DFT (PBEsol) run on WSiC₂ (R3m, rhombohedral) finished: direction-averaged ρλ = 15.73 10⁻¹⁶ Ω m², resistivity–mean free path product in the basal plane = 13.57 10⁻¹⁶ Ω m², ρλ figure of merit for c-axis transport = 23.05 10⁻¹⁶ Ω m², Poisson's ratio (Hill) = 0.289, longitudinal sound velocity vl (polycrystalline) = 6.740 km/s, isotropic aggregate VS = 3.674 km/s